Calculated properties

- amorphous InGaO_x (In/Ga = 1/1), O atom (bonded to 1 In and 2 Ga; 2.78 Å from the defect) at interstitial H (charge -1; as a hydroxyl; nearest metals Ga at 2.3 Å, Ga at 2.6 Å, In at 2.6 Å, Ga at 2.6 Å and In at 2.7 Å): LAK on r2SCAN geometries (remark: such values missed their lab check; a learned potential made the glass; metals trap two of the electrons, and in HSE06 such forms are almost never as stable as charge +1; includes a lasting rearrangement of the glass) oxygen-17 quadrupolar coupling C_Q 5.81 MHz
- the aqueous conversion of [B(C2H3O2)2(OH)(H2O)] (tetrahedral, singlet, ligand bound by 2 carboxyl O) to [B(C2H3O2)(C2H4O2)(OH)2] (tetrahedral, singlet, ligand bound by 2 carboxyl O, protonated at carboxyl O), balanced by liquid water; ligand, in any protonation state: acetate: ωB97M-V/SMD//B3LYP-D4 with 12 explicit outer waters and a learned potential's vibrations (remark: not checked against measurements; unsure by about 10 kJ/mol) ΔG⦵ at 25 °C 11.0 kJ/mol
- reaction Al(EtCp)Cl* → AlCl* + (EtCp)* on Al-terminated NiAl(100): rev-vdW-DF2 (remark: this method puts whole depositions too far uphill; an adsorbate's ring lies on the surface, and has nearly left its metal) reaction energy for separately adsorbed reactants and products -0.86 eV
- baddeleyite-type HfO2, complex formed by an Al substitutional on Hf and the Li interstitial, charge 0, atom: O with 1 Li at 2.00 Å, 1 Al at 2.01 Å and 2 Hf at 2.13 to 2.20 Å, 2.0 Å from the defect: r2SCAN ΔSCF (remark: such values missed their lab check) O 1s binding energy shift with respect to the corresponding site in the pristine bulk -0.11 eV, O 1s XPS chemical shift vs. the mean of all oxygen sites in the defect-free crystal -0.35 eV, initial-state term of ΔEB(O 1s) (defective minus perfect crystal, same site) -0.13 eV, ΔEB(O 1s) due to final-state effects (vs. the same site in the pristine host) 0.02 eV